When Al0.1875Ga0.8125As/In0.125Ga0.875As on GaAs(001) is calculated with HSE06 + SOC, the CBM of the second layer relative to the first layer is -0.274 eV, the VBM of the first layer relative to the second layer is -0.171 eV, the calculated band gap of the first layer is 1.53 eV and the calculated band gap of the second layer is 1.09 eV. When the Al0.6875Ga0.3125As–In0.125Ga0.875As heterointerface, pseudomorphic on GaAs(001) is calculated with HSE06 + SOC, the CBM of the second layer relative to the first layer is -0.418 eV, the VBM of the first layer relative to the second layer is -0.447 eV, the calculated band gap of the first layer is 1.95 eV and the calculated band gap of the second layer is 1.09 eV. We ran a dielectric-dependent hybrid + SOC on the KTaO3–SrZr0.75Ge0.25O3 heterointerface, pseudomorphic on SrSnO3(001) (remark: this method failed a lab check: barrier for electrons) and found that its CBM of the second layer relative to the first layer is 2.13 eV. When the InAs0.4375P0.5625–In0.75Ga0.25As0.5P0.5 heterointerface, pseudomorphic on InAs0.4375P0.5625(001) is calculated with HSE06 + SOC, the CBM of the second layer relative to the first layer is 0.00435 eV, the VBM of the first layer relative to the second layer is -0.0779 eV, the calculated band gap of the first layer is 0.876 eV and the calculated band gap of the second layer is 0.802 eV.